GGA-PBEsol predicts that Fe at the Ru position (Fe(Ru)) (next to 4 Mo, 4 Ni and 4 Ru) in orthorhombic Ni3Ru4Mo (Pmm2) (1 in 16) has a density of states within about 0.4 eV of the Fermi level of 1.183 states/eV per atom, a spin polarisation near the Fermi level of 0.38 %, a net spin moment of the cell of 1.186 μB and a largest spin moment on one atom of 1.511 μB.

SCAN gives trigonal Al6RhIr3 (P3m1) a density of states within about 0.4 eV of the Fermi level of 0.458 states/eV per atom.

HSE gives the tetragonal Co4Mn(110) surface (I4/m) (11.6 Å film) a calculated band gap of 0.00 eV.

r²SCAN gives the tetragonal YTe2(100) surface (P4/nmm) (19.7 Å film) (remark: doubtful) a density of states within about 0.2 eV of the Fermi level of 0.232 states/eV per atom.

r²SCAN+rVV10 gives Sc5Pd4Zn (P4/mmm) a volume of 17.8 Å³ per atom.

r²SCAN+SOC predicts that Cs at the Ba position (Cs(Ba)) in rhombohedral IrCa3Ba (R-3m) (1 in 7) has a density of states within about 0.4 eV of the Fermi level of 0.718 states/eV per atom.

GGA-PBEsol predicts that Bi at the Se position (Bi(Se)) in monoclinic Zn2Hg2S3Se (Cm) (1 in 4) has a calculated gap between filled and empty levels of 0.000 eV.

mBEEF gives rhombohedral Al4CdSb4S (R3m) (remark: doubtful: it includes the strain energy of another functional's geometry) a formation energy of -0.40 eV per atom.